Calculated properties

Calculations on Al4TiPtCo2 (Amm2, orthorhombic) with r2SCAN yield an electronic density of states near the Fermi level (within about 0.4 eV) of 0.611 states/eV per atom.

With PBE+D3, we obtain for Au incorporated on the Ga sublattice (Au_Ga) in PbGaIn2Sr2 (P3m1, trigonal) (1 in 4) (remark: doubtful: it includes the strain energy of another functional's geometry) a ΔE_sub of -0.97 eV.

With LDA, we obtain for Ba3BiN (P6_3/mmc, hexagonal) (remark: doubtful: it includes the strain energy of another functional's geometry) a formation energy of -0.99 eV per atom.

Calculations on the (11-20) surface of AlGa2PAs2 (P3m1, trigonal) (7.9 Å film) with PBEsol yield an average nearest-neighbour interatomic distance of 2.388 angstrom, a slab thickness d between the centres of the outermost atoms of 6.591 angstrom and a minimum interatomic distance of 2.329 angstrom.

Calculations on the (10-10) surface of Zr2HfN3 (P-3m1, trigonal) (8.3 Å film) with PBEsol yield an electronic density of states near the Fermi level (within about 0.2 eV) of 0.485 states/eV per atom.

With PBEsol, we obtain for the (11-20) surface of ZnCdS2 (R3m, rhombohedral) (7.9 Å film) an average nearest-neighbour interatomic distance of 2.327 angstrom, a slab thickness d between the centres of the outermost atoms of 6.576 angstrom and a minimum interatomic distance of 2.254 angstrom.

With PBE, we obtain for In incorporated on the Cd sublattice (In_Cd) in wurtzite CdTe (P6_3mc, hexagonal) (1 in 18) a lattice parameter along the a axis of 4.702 angstrom, a c-axis length of 7.660 angstrom, an average distance from the dopant site to its 4 nearest neighbors of 2.950 angstrom and a relative change in volume per atom of 1.081 %.

Calculations on the (11-20) surface of AlGaScN3 (P3m1, trigonal) (9.7 Å film) with HSE03 yield a theoretical E_gap of 2.78 eV.

With PBEsol, we obtain for the (11-20) surface of wurtzite ZnTe (P6_3mc, hexagonal) (8.6 Å film) a surface energy per unit area of 0.29 J m-2. Experiment gives ZnTe (F-43m) a surface energy of 0.56 J/m² ((110) face, fracture energy, fracture experiments).

With PBEsol, we obtain for C incorporated on the N sublattice (C_N) (site 2 of 6) in ScInN2 (Cm, monoclinic) (1 in 18) a theoretical width of the largest electronic gap close to EF of 1.091 eV and a theoretical occupied-unoccupied gap of 0.336 eV.

Calculations on Sn2In2O6IBr (Fmmm, orthorhombic) with SevenNet-0 (machine-learned potential) yield a formation energy of -0.91 eV per atom.

With PBE, we obtain for a neutral In monovacancy (V_In) (site 3 of 3) in AlInN2 (Cm, monoclinic) (36-atom cell, from the pure elements) a formation energy E_f of 5.47 eV.

Calculations on Ga2TeSe (P6_3mc, hexagonal) with PBE+D3(BJ) yield a lattice parameter along the a axis of 3.937 angstrom and a c-axis length of 16.41 angstrom.

Calculations on Zn2CdO3 (R3, rhombohedral) with PBEsol yield a formation energy of -1.28 eV per atom.

With r2SCAN, we obtain for the (110) surface of chalcopyrite GaAgS2 (6.0 Å film) an ionization energy of 6.19 eV.

With PBE+D3, we obtain for the (100) surface of lautite (CuAsS) (5.6 Å film) an electron affinity χ of 4.15 eV.

With PBE, we obtain for neutral N on the P site (N_P) in Al2NP (P3m1, trigonal) (36-atom cell, from the pure elements) (remark: doubtful: it includes the strain energy of another functional's geometry) a formation energy E_f of -2.05 eV.

Calculations on the (100) surface of Sn2Cu2Ag (C2/m, monoclinic) (11.6 Å film) with PBE (remark: doubtful) yield an electronic density of states near the Fermi level (within about 0.2 eV) of 0.359 states/eV per atom.

Calculations on Cd3ZnMgO5 (Cm, monoclinic) with PBEsol (remark: doubtful: the gap is so narrow that the bands may be inverted) yield a directionally averaged hole effective mass (harmonic mean) of 0.193 m_0.

Calculations on a (110) film of Fe (about 8 Å thick, with Ni for the outermost Fe) with WC yield an electronic density of states near the Fermi level (within about 0.2 eV) of 0.999 states/eV per atom, a spin polarisation near the Fermi level of -55.36 % and a maximum local spin moment of 2.574 μB.

Calculations on Sn incorporated on the Ti sublattice (Sn_Ti) in TiHfO4 (I4_1md, tetragonal) (1 in 6) with r2SCAN yield a lattice parameter along the a axis of 6.688 angstrom, a c-axis length of 6.210 angstrom, an average distance from the dopant site to its 6 nearest neighbors of 2.062 angstrom and a relative change in volume per atom of 1.287 %.

With PBE, we obtain for WCaPb2O6 (I4/m, tetragonal) (remark: doubtful) a conduction-band effective mass of 0.86 m_0.

With PBEsol, we obtain for the (11-20) surface of AuNaSe (P6_3/mmc, hexagonal) (4.4 Å film) an electron affinity χ of 3.14 eV.

Calculations on HfZrW4 (F-43m) with PBE yield a formation energy of -0.16 eV per atom.